ωB97X-D3(BJ) gives the reactant complex of the gas-phase ligand exchange InCl3 + Si(CH3)3(N(CH3)2) → In(N(CH3)2)Cl2 + SiCl(CH3)3 (in the singlet electronic state) a scissile In–Cl bond distance of 2.33 Å, an indium-chlorine bond order from Mayer analysis for the bond that the reaction breaks of 0.94, a scissile Si–N bond distance of 1.83 Å, a silicon-nitrogen bond order from Mayer analysis for the bond that the reaction breaks of 0.81, a r_In–N (bond formed during the reaction) of 2.24 Å and a MBO(In–N) for the bond formed during the reaction of 0.41.

ωB97X-D3(BJ) predicts that the gas-phase reaction InH2Cl + H2 → InH3 + HCl has a bond length r(In–Cl) (reactant 1, reacting bond) of 2.33 Å, a Mayer bond order of the reacting In-Cl bond in the first reactant of 0.96, a Hirshfeld stockholder charge of the first reactant's indium atom of 0.55 e, a reactive hydrogen–hydrogen bond length in the second reactant of 0.76 Å and a H–H Mayer BO (reacting bond of reactant 2) of 1.00.